Calculated properties

ordered Ge₀.₂₅Si₀.₇₅O₂ (space group C2, No. 5), on the lattice of SnSi3O8; PBE+rVV10L+U; computed smallest valence-to-conduction band gap at the same k-point 4.521 eV
PbO (lead(II) oxide), two-dimensional crystal; HSE06; computed smallest valence-to-conduction band gap at the same k-point 3.665 eV